DFT results

formula	space group	theory	result
MgAgP	P4/nmm	PET-MAD-S 1.6 (machine-learned potential)	lowest optical phonon at the zone centre (negative if imaginary) 42.23 cm⁻¹
Y2PdAg	P4/mmm	r²SCAN	formation energy -0.63 eV/atom